Simulation summary

At the GGA-PBEsol level, CrNi₅ (P6̄2m) shows a transverse speed of sound in a polycrystal of 3.113 km/s and an elastic Debye temperature of 476.4 K.

At the GGA-PBEsol level, ordered Mg₀.₂₅Cd₀.₇₅Se₀.₅Te₀.₅ (Cmm2) shows a transverse speed of sound in a polycrystal of 1.631 km/s and an elastic Debye temperature of 174.5 K.

According to PET-OMat-S (machine-learned potential), ZrPd₆Pt₂ (Immm) has a transverse speed of sound in a polycrystal of 2.168 km/s and an elastic Debye temperature of 289.0 K.

At the PET-OMat-S (machine-learned potential) level, Hf₂ZrCo₃Ni₃Ga₃ (Imm2) shows a transverse speed of sound in a polycrystal of 1.984 km/s and an elastic Debye temperature of 277.1 K.

According to HISS, ordered KLi₂P₀.₅Sb₀.₅ (Pmm2) has a transverse speed of sound in a polycrystal of 2.429 km/s and an elastic Debye temperature of 275.8 K.

At the r2SCAN meta-GGA level, MgNb₂O₆ (C2/m) shows a transverse speed of sound in a polycrystal of 3.323 km/s and an elastic Debye temperature of 478.1 K.

At the GGA-PBEsol level, Gd3RbK2S6 (C2/m) shows a transverse speed of sound in a polycrystal of 2.513 km/s and an elastic Debye temperature of 279.8 K.

At the GGA-PBEsol level, BaIrSnO₆ (P312) (remark: not the ground state) shows a transverse speed of sound in a polycrystal of 2.293 km/s and an elastic Debye temperature of 306.3 K.

According to PET-OMAD-S (machine-learned potential), Li2Al2SiGe (P-4m2) has a transverse speed of sound in a polycrystal of 4.205 km/s and an elastic Debye temperature of 533.5 K.

According to SevenNet-0 (machine-learned potential), AcAg₂BSe₃S (P1) has a transverse speed of sound in a polycrystal of 1.611 km/s and an elastic Debye temperature of 190.3 K.

According to MACE-MPA-0 (machine-learned potential), ordered CuTa₀.₇₅Nb₀.₂₅O₃ (C2) has a transverse speed of sound in a polycrystal of 1.992 km/s and an elastic Debye temperature of 271.5 K.

According to PET-OMat-S (machine-learned potential), CaMg₂VO₄ (Cmmm) (remark: not the ground state) has a transverse speed of sound in a polycrystal of 5.046 km/s and an elastic Debye temperature of 743.2 K.